formula; symmetry; method; result
Nb2Ir3Co3; Amm2; GGA-PBEsol; "density of states within about 0.4 eV of the Fermi level 0.839 states/eV per atom; spin polarisation near the Fermi level -1.38 %; largest spin moment on one atom 0.097 μB"
CeNi4B; P6/mmm; r2SCAN+rVV10; density of states within about 0.4 eV of the Fermi level 1.110 states/eV per atom